Calculated properties

(010)-oriented monoclinic Pt2GeSi surface (P21/m, monoclinic), 5.5 Å thick layer | PBEsol | work function Φ 4.84 eV
monoclinic TaNbP2 (Cm, monoclinic) | PBEsol | E_form -1.06 eV atom⁻¹
(110)-oriented cubic InN surface (F-43m, cubic), 3.6 Å thick layer | RPBE | computed Eg (direct) 1.198 eV [lab value: bulk InN (zincblende, F-43m): band gap = 0.61 eV (direct)]
MoPBr, sheet | PBE | lattice parameter a 3.261 Å | mean NN distance 2.518 Å | thickness between the outermost atoms 3.418 Å | average distance from Mo to its 6 nearest neighbors 2.544 Å